Compound & Space group & System & Functional & Remark & Result \\
\hline
gallium(III) arsenide & F-43m & Zn interstitial at the As core of the vacancy-type Frank partial, Burgers vector 1/3⟨111⟩, line along ⟨110⟩, fault plane (111), lowest core structure found, one defect per 16.0 Å of line & r2SCAN & not checked against measurements & ε(+2/0) − E_VBM,bulk at the core 0.30 eV; ε(0/-2) − E_VBM,bulk at the core 0.73 eV; charge transition level ε(+2/0) in the bulk, relative to the VBM 0.55 eV \\
silicon carbide & P63mc & substitutional Cu on the Si site at the Si-core vacancy-type Frank partial, 4H polytype, Burgers vector 1/4[0001], line along ⟨11-20⟩, fault plane (0001), lowest core structure found, one defect per 12.3 Å of line & HSE06 on r²SCAN geometries & not checked against measurements & charge transition level ε(-2/-3) in the bulk, relative to the VBM 2.77 eV \\
indium(III) phosphide & F-43m & Te_P at the P core of the 30° Shockley partial dislocation, Burgers vector 1/6⟨112⟩, line along ⟨110⟩, glide plane (111), core structure: glide set, with its core atoms paired along the line, one defect per 16.7 Å of line & r2SCAN & not checked against measurements; includes the potential of a charged line, which depends on the cell & ε(+1/-1) − E_VBM,bulk at the core 0.58 eV \\
germanium & Fd-3m & Ge-site Au at a perfect (undissociated) screw dislocation, Burgers vector 1/2⟨110⟩, line along ⟨110⟩, core structure: glide set, reconstructed with a double period, one defect per 16.1 Å of line & r2SCAN & not checked against measurements & ε(0/-1) − E_VBM,bulk at the core 0.10 eV; charge transition level ε(+1/0) in the bulk, relative to the VBM 0.05 eV; charge transition level ε(0/-1) in the bulk, relative to the VBM 0.14 eV \\
zinc(II) selenide & F-43m & missing selenium atom in the selenium-terminated core of the 30° Shockley partial, Burgers vector 1/6⟨112⟩, line along ⟨110⟩, glide plane (111), lowest core structure found, one defect per 16.0 Å of line & r2SCAN & not checked against measurements; includes the potential of a charged line, which depends on the cell & ε(+2/0) − E_VBM,bulk at the core 1.47 eV \\
gallium(III) nitride & P63mc & Be substituting for Ga at an undissociated basal screw dislocation, Burgers vector 1/3⟨11-20⟩, line along ⟨11-20⟩, core structure: shuffle set, in the middle of a six-membered ring, one defect per 12.7 Å of line & r2SCAN & not checked against measurements & ε(0/-1) − E_VBM,bulk at the core 0.61 eV \\
gallium(III) phosphide & F-43m & vacant Ga site at the Ga-core Lomer edge dislocation, Burgers vector 1/2⟨110⟩, line along ⟨110⟩, glide plane (001), core structure: 5/7 ring, one defect per 15.4 Å of line & r2SCAN & not checked against measurements; the crystal between the cell's cores is strongly sheared; a neighbour fills the vacancy at the core or in the bulk & charge transition level ε(+3/+1) in the bulk, relative to the VBM 0.11 eV; charge transition level ε(+1/-2) in the bulk, relative to the VBM 0.65 eV; charge transition level ε(-2/-3) in the bulk, relative to the VBM 0.90 eV \\